Computed values

ScAlCTe [P41, tetragonal] by TASK → computed excess of the least direct gap over the band gap in TASK 0.22 eV
SiP [R3m, rhombohedral] by TASK → computed excess of the least direct gap over the band gap in TASK 1.67 eV
YInS2 [R-3m] by TASK → computed excess of the least direct gap over the band gap in TASK 1.03 eV
BaNb2O6 [Cm] by TASK → computed excess of the least direct gap over the band gap in TASK 0.61 eV